Formula, Space group, Case, Method, E(ε) − E(0) [meV/atom], Mean in-plane stress σ∥ (positive = tensile) [GPa]
HgZnSe2, P3m1, "(0001) biaxial strain, ε = +1%", r²SCAN, 1.401, 0.908
Nb3Sb, Pm-3n, +1.6% biaxial strain in the (001) plane, SevenNet-l3i5 (machine-learned potential), 8.371, 4.368